DFT results

Task: estimate the r2SCAN result for Y3Al2Sn4 in C2/m.
Answer: L* value 79, color coordinate a* -1, CIELAB b* -1 and C* (CIELAB color) 1

Q: What does r2SCAN give for MgZr5 in P-62m?
A: The Zr 4d partial density of states at the Fermi level per eV per Zr atom is 0.79.

Task: estimate the r2SCAN result for GaFe$_2$ in No. 189.
Answer: free-carrier plasma frequency 5.62 eV, root-mean-square Fermi velocity 6.60 ×10⁵ m/s, interconnect figure of merit ρλ 12.6 ×10⁻¹⁶ Ω m², minimum plasma frequency 5.12 eV, Drude plasma energy (maximum over directions) 5.85 eV and ρ × λ (best axis) 12.4 ×10⁻¹⁶ Ω m²

Q: What does r2SCAN give for Ga$_3$Pd$_4$MgY$_2$ in No. 115?
A: The interband part of Im ε(ω) at a photon energy of 0.5 eV is 99, the interband part of Im ε(ω) at a photon energy of 0.75 eV is 48, the interband part of Im ε(ω) at a photon energy of 1 eV is 32, the interband part of Im ε(ω) at a photon energy of 1.25 eV is 24, the interband part of Im ε(ω) at a photon energy of 1.5 eV is 16 and the interband part of Im ε(ω) at a photon energy of 2 eV is 9.3.

Task: estimate the r2SCAN result for Mg$_3$CdC$_4$O$_{12}$ in No. 155.
Answer: principal EFG component V$_{zz}$ at the Mg site -0.35 ×10²¹ V/m², asymmetry parameter of the electric field gradient at Mg 0.39, Mg quadrupolar coupling constant C$_Q$ (absolute value) 1.67 MHz, highest NQR transition frequency for Mg 0.488 MHz, principal EFG component V$_{zz}$ at the Cd site -3.35 ×10²¹ V/m² and asymmetry parameter of the electric field gradient at Cd 0.00

Q: What does r2SCAN+U give for PtCoNd$_2$O$_6$ in No. 14?
A: The average Bader volume of Nd is 15.7 Å³, the average Bader volume of Co is 8.7 Å³, the average Bader volume of Pt is 12.2 Å³ and the average Bader volume of O is 11.8 Å³.

Task: estimate the r2SCAN result for ZnRuY in No. 62.
Answer: principal EFG component V$_{zz}$ at the Zn site -3.21 ×10²¹ V/m², asymmetry parameter of the electric field gradient at Zn 0.47, Zn quadrupolar coupling constant C$_Q$ (absolute value) 9.47 MHz and highest NQR transition frequency for Zn 2.73 MHz

Task: estimate the r2SCAN+rVV10 result for C7H7N3O6 in P-1.
Answer: average QTAIM charge of C 0.79 e, average QTAIM charge of H 0.40 e, average QTAIM charge of O -1.00 e and average QTAIM charge of N -0.78 e

Task: estimate the r2SCAN result for ScZr3Mo8 in R3m.
Answer: interband part of Im ε(ω) at a photon energy of 0.5 eV 57, interband part of Im ε(ω) at a photon energy of 0.75 eV 39, interband part of Im ε(ω) at a photon energy of 1 eV 47, interband part of Im ε(ω) at a photon energy of 1.25 eV 47, interband part of Im ε(ω) at a photon energy of 1.5 eV 48 and interband part of Im ε(ω) at a photon energy of 2 eV 39

Q: What does r2SCAN give for Rh$_3$La$_2$ in No. 64?
A: The average Bader volume of La is 21.1 Å³ and the average Bader volume of Rh is 21.3 Å³.

Task: estimate the HSE06 result for InAl2N3 in Cc.
Answer: theoretical direct gap E$_g$^dir 3.27 eV and theoretical band gap in the presence of spin-orbit coupling 3.21 eV

Q: What does HSE06 give for FeTi3S6 in R-3?
A: The theoretical direct gap E$_g$^dir is 0.35 eV.

Task: estimate the r2SCAN result for SnSrO$_3$ in No. 12.
Answer: 44 component of the elastic stiffness tensor in Voigt notation 71.1 GPa, 55 component of the elastic stiffness tensor in Voigt notation 55.4 GPa, 66 component of the elastic stiffness tensor in Voigt notation 18.2 GPa, 15 component of the elastic stiffness tensor in Voigt notation -37.3 GPa, 25 component of the elastic stiffness tensor in Voigt notation 19.7 GPa and 35 component of the elastic stiffness tensor in Voigt notation 10.7 GPa

Task: estimate the r2SCAN result for SrPtSbO6 in P312.
Answer: free-carrier plasma frequency 0.92 eV, root-mean-square Fermi velocity 0.90 ×10⁵ m/s, interconnect figure of merit ρλ 55.4 ×10⁻¹⁶ Ω m², minimum plasma frequency 0.81 eV, Drude plasma energy (maximum over directions) 0.96 eV and ρ × λ (best axis) 51.3 ×10⁻¹⁶ Ω m²

Q: What does r2SCAN give for BaAmO3 in C2/c?
A: The per-atom electron population of the occupied Ba(5p) states is 5.9, the normalized first moment of the occupied Ba 5p projected density of states about the VBM is -12.19 eV, the per-atom electron population of the occupied Am(6d) states is 1.4, the normalized first moment of the occupied Am 6d projected density of states about the VBM is -3.72 eV, the per-atom electron population of the occupied Am(5f) states is 5.9 and the normalized first moment of the occupied Am 5f projected density of states about the VBM is -1.25 eV.

Task: estimate the r2SCAN result for PrZn2Al2 in I4/mmm.
Answer: modulus of rigidity (G) 56.2 GPa, modulus of elasticity in tension 138 GPa, Poisson's ratio (μ) 0.23, ρ 5.63 g cm⁻³, bulk modulus 84.4 GPa and universal anisotropy index A^U 0.48

Task: estimate the r2SCAN+rVV10 result for AuSbS$_3$ in No. 14.
Answer: first-neighbor distance r(Au–S) 2.34 Å and first-neighbor distance r(Sb–S) 2.46 Å

Q: What does r2SCAN+rVV10 give for EuKPSe$_4$ in No. 62?
A: The density-of-states mass of conduction electrons is 1.4 mₑ, the 300 K effective density of conduction-band states N$_C$ is 4.4e+19 cm⁻³, the separation between the lowest conduction band and the next one of the same spin is 0.00 eV, the separation between E$_c$↑ and E$_c$↓ is 0.04 eV, the valence band DOS mass is 20 mₑ and the effective DOS N$_v$ (T = 300 K) is 2.3e+21 cm⁻³.

Q: What does HSE06 give for AuCuO$_2$ in No. 166?
A: The theoretical band gap is 0.00 eV.

Q: What does r2SCAN+rVV10 give for Sn$_2$CaGeTe$_4$ in No. 10?
A: The per-atom electron population of the occupied Te(5s) states is 1.8, the normalized first moment of the occupied Te 5s projected density of states about the VBM is -11.49 eV, the per-atom electron population of the occupied Te(5p) states is 4.6 and the normalized first moment of the occupied Te 5p projected density of states about the VBM is -2.85 eV.

Q: What does r2SCAN give for Pd$_5$Se$_4$ in No. 14?
A: The bulk elastic modulus is 110 GPa.

Task: estimate the r2SCAN result for Ga$_4$RhRu$_2$La in No. 166.
Answer: ε$_1$ at 633 nm 1.0 and imaginary dielectric function ε$_2$(633 nm) 16

Task: estimate the r2SCAN+U result for Cu$_2$BiLiO$_4$ in No. 129.
Answer: magnetization M 0.00 μB per atom

Task: estimate the r2SCAN+rVV10 result for Ag$_2$BaGeSeS$_3$ in No. 8.
Answer: valence-band separation E$_{v1}$ − E$_{v2}$ 1.35 eV

Q: What does r2SCAN give for GaPdZr$_6$ in No. 200?
A: The nearest-neighbour spacing d(Zr–Zr) is 2.72 Å, the first-neighbor distance r(Zr–Pd) is 3.06 Å and the first-neighbor distance r(Zr–Ga) is 3.07 Å.

Task: estimate the r2SCAN result for Zn$_3$Ag$_8$Ca$_3$ in No. 71.
Answer: reflectivity for light of wavelength 450 nm 75 %, reflectivity for light of wavelength 550 nm 79 %, reflectivity for light of wavelength 633 nm 81 % and reflectivity for light of wavelength 650 nm 82 %

Task: estimate the r2SCAN result for In$_2$YLa in No. 123.
Answer: average QTAIM charge of La 1.15 e, average QTAIM charge of Y 1.43 e and average QTAIM charge of In -1.29 e

Task: estimate the r2SCAN result for Zn$_5$Cu$_4$Si in No. 12.
Answer: average QTAIM charge of Cu -0.20 e, average QTAIM charge of Zn 0.16 e and average QTAIM charge of Si 0.02 e

Task: estimate the r2SCAN result for ZnCoSc$_4$ in No. 216 (remark: metallic, and in good metals electrons carry most of the heat).
Answer: B/G 2.75, longitudinal elastic wave velocity (v$_l$) 5.06 km s⁻¹, shear wave velocity 2.50 km s⁻¹, mean sound velocity v$_m$ 2.81 km s⁻¹, Θ$_D$ 311 K and minimum lattice thermal conductivity κ$_{min}$ 0.78 W/mK

Q: What does r2SCAN give for EuCa$_2$SbO$_6$ in No. 7?
A: The magnitude of the Eu spin magnetic moment with spin-orbit coupling is 5.93 μB and the net spin magnetic moment including spin–orbit interaction is 5.98 μB per formula unit.

Q: What does r2SCAN give for Mg4Ir2InSn in P-6m2?
A: The interband part of Im ε(ω) at a photon energy of 0.5 eV is 45, the interband part of Im ε(ω) at a photon energy of 0.75 eV is 28, the interband part of Im ε(ω) at a photon energy of 1 eV is 18, the interband part of Im ε(ω) at a photon energy of 1.25 eV is 12, the interband part of Im ε(ω) at a photon energy of 1.5 eV is 12 and the interband part of Im ε(ω) at a photon energy of 2 eV is 15.

Task: estimate the r2SCAN+rVV10 result for Ba3Al2Bi4 in C2/c.
Answer: principal EFG component V$_{zz}$ at the Al site -0.63 ×10²¹ V/m², asymmetry parameter of the electric field gradient at Al 0.54, Al quadrupolar coupling constant C$_Q$ (absolute value) 2.23 MHz and highest NQR transition frequency for Al 0.636 MHz